First-principles data

* TaSc2Ca3N6 (space group C2/m): r2SCAN elastic constant C11 326 GPa, elastic constant C12 96.2 GPa, elastic constant C13 86.1 GPa, elastic constant C22 328 GPa, elastic constant C23 85.8 GPa, elastic constant C33 331 GPa
* ordered Sr0.5Ca0.5 (space group P4/mmm): r2SCAN Im ε_inter at ħω = 0.5 eV 38, Im ε_inter at ħω = 0.75 eV 21, Im ε_inter at ħω = 1 eV 19, Im ε_inter at ħω = 1.25 eV 18, Im ε_inter at ħω = 1.5 eV 9.8, Im ε_inter at ħω = 2 eV 3.7
* ZnRh2B (space group R3m): r2SCAN principal component of the electric field gradient at the zinc site -5.79 ×10²¹ V/m², EFG asymmetry (Zn) 0.00, magnitude of CQ(Zn) 17.1 MHz, highest ν_NQR(Zn) 5.13 MHz, principal component of the electric field gradient at the boron site -0.17 ×10²¹ V/m², EFG asymmetry (B) 0.00
* dichromium phosphide (Cr2P) (space group P-62m): r2SCAN number of electrons in occupied 3d states per Cr atom 5.1, EF-referenced center of mass of the occupied Cr 3d partial DOS -2.22 eV, number of electrons in occupied 3p states per P atom 3.9, EF-referenced center of mass of the occupied P 3p partial DOS -4.81 eV